[BEEF-vdW on rev-vdW-DF2 geometries] bare Re(0001), ordered monolayer of the carboxylic acid C13H26O2 (R-COOH → RCOO* + ½ H2, R = dodecyl), 4.36 molecules per nm², 2 per cell (remark: not checked against measurements): reaction energy per molecule (from the uncoated surface and the gas, negative if favourable) = -1.88 eV, work function of the uncoated surface = 5.24 eV
[BEEF-vdW on rev-vdW-DF2 geometries] uncoated beta-Ga2O3(010), ordered monolayer of the carboxylic acid C5H10O2 (R-COOH → RCOO* + H*, R = butyl, H* on a surface anion), coverage 1.46 molecules nm⁻², 1 per surface cell (remark: not checked against measurements; the uncoated surface has a lower, rebuilt form): reaction energy per molecule (from the uncoated surface and the gas, negative if favourable) = -3.03 eV
[BEEF-vdW on rev-vdW-DF2 geometries] bare (101) surface of anatase TiO2, ordered monolayer of the thiol C6HF5S (R-SH → RS* + H*, R = pentafluorophenyl, H* on a surface anion), coverage 3.45 molecules nm⁻², 2 per surface cell (remark: not checked against measurements): reaction energy per molecule (from the uncoated surface and the gas, negative if favourable) = -0.56 eV
[r2SCAN+rVV10 on rev-vdW-DF2 geometries] (100) face of bare copper, ordered monolayer of the carboxylic acid C12H25NO2 (R-COOH → RCOO* + ½ H2, R = 11-aminoundecyl), coverage 5.26 molecules nm⁻², 2 per surface cell (remark: not checked against measurements): reaction energy per molecule (from the uncoated surface and the gas, negative if favourable) = -2.22 eV, work function of the uncoated surface = 4.66 eV
[rev-vdW-DF2] bare Ta(110), ordered monolayer of the thiol C11H25NS (R-SH → RS* + ½ H2, R = 11-aminoundecyl), 4.35 molecules per nm², 1 per cell (remark: not checked against measurements): reaction energy per molecule (from the uncoated surface and the gas, negative if favourable) = -3.70 eV, reaction energy per area (from the uncoated surface and the gas, negative if favourable) = -16.1 eV/nm², work function of the uncoated surface = 4.98 eV
[BEEF-vdW on rev-vdW-DF2 geometries] clean (100) facet of MgO, ordered monolayer of the sulfonic acid C4H10O3S (R-SO3H → RSO3* + H*, R = butyl, H* on a surface anion), coverage 3.25 molecules nm⁻², 2 per surface cell (remark: not checked against measurements): reaction energy per molecule (from the uncoated surface and the gas, negative if favourable) = -1.97 eV
[r2SCAN+rVV10 on rev-vdW-DF2 geometries] hydroxylated α-Al2O3(0001) surface with 15.3 bridging OH groups per nm², ordered monolayer of the aminosilane C10H16F9NSi (O-H* + R-SiMe2(NMe2) → O-SiMe2R* + HNMe2, R = 1H,1H,2H,2H-perfluorohexyl), coverage 2.04 molecules nm⁻², 2 per surface cell (remark: not checked against measurements): reaction energy per molecule (from the uncoated surface and the gas, negative if favourable) = -0.81 eV
[rev-vdW-DF2] (111) face of bare aluminum, ordered monolayer of the phosphonic acid C4H11O3P (R-PO(OH)2 → RPO3* + H2, R = butyl), coverage 4.84 molecules nm⁻², 1 per surface cell (remark: not checked against measurements; a thicker slab binds a little more weakly; the molecules pull a cation off the surface, and may etch it): reaction energy per molecule (from the uncoated surface and the gas, negative if favourable) = -4.15 eV, reaction energy per area (from the uncoated surface and the gas, negative if favourable) = -20.1 eV/nm²
[r2SCAN+rVV10 on rev-vdW-DF2 geometries] bare tetragonal SrTiO3(001), SrO-ended, ordered monolayer of the amine C6H7N (R-NH2 → RNH2*, R = phenyl), coverage 2.2 molecules nm⁻², 2 per surface cell (remark: not checked against measurements; protons moved, so the layer isn't quite the equation's product): reaction energy per molecule (from the uncoated surface and the gas, negative if favourable) = -1.32 eV
[BEEF-vdW on rev-vdW-DF2 geometries] bare Ag(111), ordered monolayer of the amine C4H11N (R-NH2 → RNH2*, R = butyl), 5.56 molecules per nm², 2 per cell (remark: not checked against measurements; not every molecule is bonded to the surface): reaction energy per molecule (from the uncoated surface and the gas, negative if favourable) = -0.55 eV
[BEEF-vdW on rev-vdW-DF2 geometries] bare Pt(111), ordered monolayer of the alkyne C8H6 (R-C≡CH → RCC* + ½ H2, R = phenyl), 4.28 molecules per nm², 2 per cell (remark: not checked against measurements): reaction energy per molecule (from the uncoated surface and the gas, negative if favourable) = -0.94 eV, work function of the uncoated surface = 5.92 eV